First-principles data

RuCuI$_6$ (C2/m, no. 12) was studied in r2SCAN+D3(BJ), where its mean distance d$_{avg}$ of the 6 nearest atoms from the Ru site equals 2.671 angstrom.

Ru$_2$Bi$_3$ScO$_9$ (C2/m, no. 12) was studied in PBEsol, where its mean distance d$_{avg}$ of the 6 nearest atoms from the Ru site equals 1.996 angstrom.